## hydroxylated α-cristobalite SiO2(101) (single silanols, 4.9 OH/nm²), C atom (in a molecule with no bond to the surface; bonded to 3 H and C; one of 8 alike) of intact adsorbed Hf(NEt2)4, coverage = 0.61/nm2
PBEsol ΔSCF on r2SCAN+rVV10 geometries results
remark: its lab check passed, but had no case like this; at best metastable, as a reacted form is lower
carbon 1s ionisation energy referred to the adsorbate-free surface's vacuum level after calibration against a single measured line: 290.21 eV